Simulation summary

Task: estimate the HSE06 result for Al2ZnGeN4 in I-42m.
Answer: calculated band gap 4.2 eV

Task: estimate the r2SCAN+U result for the (01-12) surface of Ag4Mn3O8 in R32.
Answer: surface energy 1.6 J/m²

Q: What does HSE06 give for Ca2SrP2 in P-3m1?
A: The volume is 29 Å³ per atom.

Q: What does r²SCAN give for La2SnO5 in P21/c?
A: The lattice thermal conductivity in its best direction at 300 K by the Boltzmann equation in r2SCAN is 3.22 W/(m K).

Q: What does r2SCAN+rVV10 give for the (100) face of AlMg2CuSe4 in Pmn2_1?
A: The surface energy is 0.6 J/m².

Task: estimate the r2SCAN+rVV10 result for WSeS in P-3m1.
Answer: lattice thermal conductivity in its best direction at 300 K by the Boltzmann equation in r2SCAN 81.39 W/(m K)

Task: estimate the r2SCAN+U result for InCr(BO3)2 in R-3 (remark: the magnetic order is undecided).
Answer: net moment 0.3 μB per atom

Q: What does derived from AMSET without the carriers' screening of phonons (r2SCAN's bands fitted to HSE06's, with spin-orbit coupling), and from the phonons' Boltzmann equation (r2SCAN+rVV10) give for K2GeSe3 in P-1?
A: The peak figure of merit with electrons at 900 K for the lattice scaled from 300 K is 0.348.